## low-density amorphous InGaZnO4 (5.24 g/cm³), O atom (bonded to 2 In and 1 Ga; 2.02 Å from the defect) at an O vacancy (charge +2; the missing O was bonded to 1 In, 1 Ga and 1 Zn; nearest metals In at 2.2 Å, Zn at 2.2 Å, Ga at 2.8 Å, Zn at 3.1 Å and In at 3.5 Å)
HSE06 on r2SCAN geometries results
remark: such values missed their lab check; a learned potential made the glass; includes a lasting rearrangement of the glass
C_Q(¹⁷O): 6.14 MHz